WC gives a nanosheet of niobium disulfide (No. 194) (4L) a work function of 6.21 eV.

PBEsol predicts that the WGeSi(100) surface (No. 107) (8.1 Å thick film) has a work function of 4.93 eV.

PBE gives the MnCoP(010) surface (No. 62) (3.4 Å thick film) a work function of 4.50 eV.

LDA predicts that a nanosheet of ZrSnS4 (No. 10) (4L) has a work function of 6.62 eV.

LDA gives a nanosheet of ZrSeTe (No. 164) (2L) a work function of 5.21 eV.

PBE+D3 gives the Al2Cu(010) surface (No. 63) (11.7 Å thick film) a work function of 4.42 eV.

LDA gives the WC-type tungsten mononitride(11-20) surface (4.3 Å thick film) a work function of 4.68 eV. In the lab, WN (phase not stated) shows a work function of 5 eV (capacitor top electrode material).

PBEsol predicts that the TiMo3N2(010) surface (No. 44) (8.4 Å thick film) has a work function of 3.96 eV.

PBEsol predicts that the (111) surface of CuAl3 (Pm-3m) (9.1 Å film) has a work function of 4.12 eV.

LDA predicts that the W2Mo(110) surface (No. 67) (3.8 Å thick film) has a work function of 4.49 eV.

PBE+D3(BJ) gives a sheet of YCBr (C2/m) (2 layers) a work function of 4.54 eV.

LDA gives the In2CuIrSn2(11-20) surface (No. 166) (4.5 Å thick film) a work function of 4.58 eV.

revPBE predicts that the (001) surface of Mn2AlSb (P21) (4.9 Å film) has a work function of 4.04 eV.

PBE+D3(BJ) gives the point defect In_Sn in a sheet of SnZnS2 (25% In doping) (remark: doubtful) a work function of 5.42 eV.

PBE gives the Hf3As2S3(10-10) surface (No. 189) (12.4 Å thick film) a work function of 4.43 eV.

PBEsol gives the (110) surface of MoCoSi (F-43m) (5.9 Å film) a work function of 4.79 eV.

PBEsol predicts that the Ru3Sb(111) surface (No. 221) (4.5 Å thick film) has a work function of 4.47 eV.

LDA gives a nanosheet of Cd2AsBr (No. 160) (3L) (remark: doubtful) a work function of 5.00 eV.

PBE gives the AuAl(010) surface (No. 11) (7.0 Å thick film) a work function of 4.22 eV.

PBE+D3(BJ) predicts that a nanosheet of alpha-titanium nitride iodide (No. 59) (2L) (remark: doubtful: the k-mesh, or the interpolation on it, may be too coarse) has a work function of 5.32 eV.

PBEsol predicts that the HfZrTiN3(010) surface (No. 44) (4.4 Å thick film) has a work function of 2.67 eV.

PBE gives the MoRe(10-10) surface (No. 166) (4.8 Å thick film) a work function of 4.43 eV.

r2SCAN predicts that a (11-20) slab of ZrWC2 (around 9 Å in thickness, indices relative to the ordered structure's axes, outermost W exchanged for V) has a work function of 3.39 eV.

PBEsol gives the (11-20) surface of Ag2GaSn (P-6m2) (9.7 Å film) a work function of 4.11 eV.